{"compound": "Ta₃W₆NbCo₂", "space_group": "Immm", "method": "r2SCAN", "electronic density of states near the Fermi level (within about 0.4 eV) [states/eV per atom]": 0.593, "degree of spin polarisation around EF [%]": 14.03, "maximum spin magnetic moment on a single atom [Bohr magnetons]": 1.704}
{"compound": "LiBaAs", "space_group": "P-6m2", "method": "PET-MAD-S 1.6 (machine-learned potential)", "E_f [eV atom⁻¹]": -1.15}
{"compound": "YTaGe", "space_group": "P4/nmm", "system": "on the lattice of YZrGe", "method": "HSE06", "calculated bandgap energy [eV]": 0.00}
{"compound": "InPbCrF₆", "space_group": "P3", "method": "TM", "remark": "doubtful: it includes the strain energy of another functional's geometry", "E_f [eV atom⁻¹]": -2.43}